Computed values

Q: What does non-SCC DFTB (tight binding) give for silicon carbide (SiC) (P3m1, no. 156) (+1.5% uniaxial strain parallel to [11-20])?
A: The E_strain is 3.113 meV per atom and the longitudinal stress in uniaxial tension (+) or compression (−) is 6.149 GPa.

Q: What does DFT (r2SCAN) give for CuCs₃F₆ (P-1, no. 2) (pressurized to 4 GPa)?
A: The softest optical mode frequency at q = 0 (negative if unstable) is 41.96 cm^-1.

Task: estimate the hybrid DFT (HSE06) result for AgMgCsS₂ (Cmme, no. 67) (remark: without LO-TO splitting).
Answer: highest Γ-point phonon frequency 381 cm^-1

Q: What does DFT-PBEsol give for scandium niobate (ScNbO₄) (C2/m, no. 12) (remark: without LO-TO splitting)?
A: The highest Γ-point phonon frequency is 854 cm^-1.